Calculations on In2Pd3Zr [P-3m1, trigonal] with r²SCAN yield an unscreened plasma frequency of 3.86 eV, an rms electron group velocity at E_F of 4.45 ×10⁵ m/s, a resistivity–mean free path product (ρλ) of 16.1 ×10⁻¹⁶ Ω m², a plasma frequency along the direction where it is lowest of 3.56 eV, a maximum plasma frequency of 4.01 eV and a ρλ product along the best axis of 15.0 ×10⁻¹⁶ Ω m².
With r²SCAN, we obtain for full-Heusler CrCo2Si an unscreened plasma frequency of 3.04 eV, an rms electron group velocity at E_F of 2.65 ×10⁵ m/s, a resistivity–mean free path product (ρλ) of 16.0 ×10⁻¹⁶ Ω m² and a spin polarization of the current of 100 %.
Calculations on Ta2TiO6 [C2/m, monoclinic] with r2SCAN+U yield an unscreened plasma frequency of 1.43 eV, an rms electron group velocity at E_F of 1.92 ×10⁵ m/s, a resistivity–mean free path product (ρλ) of 51.9 ×10⁻¹⁶ Ω m², a plasma frequency along the direction where it is lowest of 0.90 eV, a maximum plasma frequency of 2.03 eV and a ρλ product along the best axis of 29.9 ×10⁻¹⁶ Ω m².
With r²SCAN, we obtain for MgAl2Si2 [P-3m1] an unscreened plasma frequency of 1.85 eV, an rms electron group velocity at E_F of 4.33 ×10⁵ m/s, a resistivity–mean free path product (ρλ) of 67.2 ×10⁻¹⁶ Ω m², a plasma frequency along the direction where it is lowest of 1.79 eV, a maximum plasma frequency of 1.95 eV and a ρλ product along the best axis of 59.2 ×10⁻¹⁶ Ω m².